MgInAlO4 (space group Cm), neutral O vacancy (next to 1 Al, 1 In and 2 Mg), 28-atom cell, from the pure elements; HSE06 (remark: doubtful: it includes the strain energy of another functional's geometry); formation enthalpy 4.66 eV
La3FeC3 (space group Cmcm, no. 63), (001) surface, slab thickness = 10.9 Å; PBEsol+DMFT; maximum PM-phase persistent d-shell moment 0.551 μB; largest unscreened (instantaneous) d-shell local moment 1.786 μB; QP mass enhancement 1.238
In2Ga2Te5S (space group Cm, no. 8); rev-vdW-DF2; volume 30.8 Å³ per atom
BaVO3 (space group R-3m, no. 166); SCAN+rVV10; DOS near EF (about ±0.4 eV) 0.351 states/eV per atom; spin polarisation near the Fermi level 92.18 %; maximum atom-resolved spin moment 1.064 μB
MoSi2-type Au2Al (space group I4/mmm), (100) surface, 6.7 Å film; PBEsol; workfunction 4.54 eV
Ca2Pt4Zn3Ga (space group P-4m2, no. 115), neutral Ca self-interstitial (Ca_{i}), 30-atom cell, chemical potentials of the pure elements; MS0 (remark: doubtful: it includes the strain energy of another functional's geometry); formation enthalpy 2.46 eV
ZrPtSi2 (space group P21/m), neutral Si interstitial, 32-atom cell, from the pure elements; PET-OMAD-S (machine-learned potential); formation enthalpy 2.89 eV
SrNiH6 (space group R-3m), (11-20) surface, 4.7 Å film; r2SCAN; computed minimum direct band gap 3.638 eV
Nb3Mo5 (space group Im-3m, no. 229), neutral vacancy on the Mo sublattice (VMo) (next to 2 Mo and 6 Nb), supercell of 32 atoms; r2SCAN; average outward breathing displacement of the defect's nearest neighbours -0.036 Å; max. displacement of host atoms 0.048 Å
K2BeGeTe4 (space group I-4, no. 82), neutral vacancy on the Te sublattice (VTe), supercell of 32 atoms; HSE06; computed largest gap near EF 1.550 eV; computed energy gap between occupied and unoccupied states 1.550 eV
Na3GaI4 (space group I4/mmm, no. 139), (100) surface, slab thickness = 6.4 Å; WC (remark: doubtful: it includes the strain energy of another functional's geometry); surface energy per unit area 0.13 J m-2
Li2CoCrO4 (space group P2/m, no. 10), Ni dopant on a Co site (NiCo), 1/8 substitution; r2SCAN; net spin magnetization integrated over the cell 27 μB; maximum atom-resolved spin moment 2.972 μB
Cd5S4Se (space group R-3m, no. 166), (11-20) surface, slab thickness = 5.8 Å; HSE06; DOS near EF (about ±0.2 eV) 0.138 states/eV per atom
δ′-NbN, Si dopant on a Nb site (SiNb), 1/18 substitution; GAM (remark: doubtful: it includes the strain energy of another functional's geometry); substitution energy E_sub 3.46 eV
RbLiSe (space group P4/nmm, no. 129); PBEsol; volume 25.8 Å³ per atom
ZrAuCu (space group P-6m2, no. 187), (11-20) surface, slab thickness = 6.7 Å; r²SCAN+SOC (remark: doubtful: it includes the strain energy of another functional's geometry); surface energy per unit area 1.96 J m-2
MnBeTe2 (space group Cm, no. 8); LC-ωPBE (remark: not the ground state); magnetic moment 1.25 Bohr magnetons per atom
PtSe2, Ga dopant on a Pt site (GaPt) in a sheet, 1/12 substitution; PET-OMAD-S (machine-learned potential); substitution energy E_sub -0.08 eV
Ag3PSe4 (space group P-43m); r2SCAN; volume 25.2 Å³ per atom
Hf5Ti3C8 (space group Cm), B substituting for C (site 4 of 8), 1 in 24; r2SCAN; a-axis length 5.566 Å; lattice parameter b 3.213 Å; lattice parameter c 20.98 Å; average nearest-neighbor distance at the 6-coordinate dopant site 2.338 Å; change in cell volume per atom 0.387 %
Mg2CuAs2O8 (space group P-1, no. 2), (001) surface, slab thickness = 18.6 Å; HLE16; maximum atom-resolved spin moment 0.511 μB
SrMg2Zn2 (space group I4/mmm, no. 139), (100) surface, slab thickness = 8.8 Å; HSE06; DOS near EF (about ±0.2 eV) 0.628 states/eV per atom
TaNbMo2P4 (space group P3m1, no. 156); MS0; DOS near EF (about ±0.4 eV) 0.377 states/eV per atom
InGaAl2N4 (space group P3m1, no. 156), neutral vacancy on the In sublattice (VIn) (site 2 of 2), supercell of 48 atoms; LDA (remark: doubtful: the moment doesn't fit the electron count, so bands are partly filled on this k-mesh); net spin magnetization integrated over the cell 2.72 μB; maximum atom-resolved spin moment 0.485 μB